- Al<sub>4</sub>InY<sub>5</sub> [P4/mmm], neutral Al vacancy defect (site 1 of 2), 40-atom cell, μ<sub>i</sub> = μ<sub>i</sub>(pure element): PET-OMAD-S (machine-learned potential) formation energy 1.28 eV
- InCu<sub>10</sub>La [Pmmm], neutral Cu vacancy defect (site 5 of 5), 24-atom cell, μ<sub>i</sub> = μ<sub>i</sub>(pure element): r²SCAN formation energy 1.08 eV
- Nb<sub>2</sub>Ta<sub>3</sub>N<sub>5</sub> [P-6m2], neutral native N interstitial, 40-atom cell, μ<sub>i</sub> = μ<sub>i</sub>(pure element): r²SCAN+SOC formation energy 4.54 eV
- Al<sub>3</sub>Zr [C2/m], neutral Al vacancy defect (site 1 of 3), supercell size: 32 atoms, chemical potential limit: Al-rich: PET-MAD-S 1.6 (machine-learned potential) formation energy 1.55 eV
- AuTi<sub>3</sub>H<sub>3</sub> [Pm-3n], neutral Au vacancy defect, 28-atom cell, μ<sub>i</sub> = μ<sub>i</sub>(pure element): r²SCAN formation energy 3.63 eV
- Al<sub>3</sub>Ni<sub>2</sub>La [P6/mmm], neutral Ni antisite on the Al site, 36-atom cell, μ<sub>i</sub> = μ<sub>i</sub>(pure element): PET-OMat-S (machine-learned potential) formation energy 0.68 eV
- double perovskite ReLa<sub>2</sub>LiO<sub>6</sub>, neutral O vacancy defect (site 2 of 3), 40-atom cell, μ<sub>i</sub> = μ<sub>i</sub>(pure element): MACE-MPA-0 (machine-learned potential) formation energy 5.04 eV
- Mo<sub>2</sub>Ge<sub>3</sub> [C2/m], neutral native Ge interstitial, supercell size: 30 atoms, chemical potential limit: Mo-rich: PBEsol formation energy 0.47 eV
- K<sub>2</sub>SiH<sub>6</sub> [P-3m1], neutral H vacancy defect, 54-atom cell, μ<sub>i</sub> = μ<sub>i</sub>(pure element): r²SCAN formation energy 1.27 eV
- In<sub>2</sub>AgTe<sub>3</sub>I [P1], neutral Te antisite on the I site, 28-atom cell, μ<sub>i</sub> = μ<sub>i</sub>(pure element): r²SCAN formation energy 1.40 eV
- Cd<sub>8</sub>SSe<sub>2</sub>Te<sub>5</sub> [Pmm2], neutral Cd vacancy defect (next to 2 Se and 2 Te), 32-atom cell, μ<sub>i</sub> = μ<sub>i</sub>(pure element): r²SCAN formation energy 3.03 eV
- GaTi<sub>3</sub>CN [P-3m1], neutral Ti vacancy defect (next to 6 N), 48-atom cell, μ<sub>i</sub> = μ<sub>i</sub>(pure element): r²SCAN formation energy 3.12 eV
- Pb<sub>10</sub>S<sub>9</sub>Se [C2/m], neutral S vacancy defect (site 1 of 5), 40-atom cell, μ<sub>i</sub> = μ<sub>i</sub>(pure element): HSE06 formation energy 2.25 eV
- Pb<sub>3</sub>Se<sub>2</sub>Te [P-3m1], neutral Pb vacancy defect (next to 6 Se), 24-atom cell, μ<sub>i</sub> = μ<sub>i</sub>(pure element): LDA formation energy 1.99 eV
- SrBa<sub>2</sub>B<sub>2</sub>O<sub>6</sub> [C2/m], neutral native Ba interstitial, 33-atom cell, μ<sub>i</sub> = μ<sub>i</sub>(pure element): HSE06 (remark: doubtful: it includes the strain energy of another functional's geometry) formation energy 5.36 eV
- GaIn<sub>5</sub>P<sub>3</sub>As<sub>3</sub> [Pm], neutral In vacancy defect (site 4 of 5), 24-atom cell, μ<sub>i</sub> = μ<sub>i</sub>(pure element): r²SCAN (remark: doubtful) formation energy 4.32 eV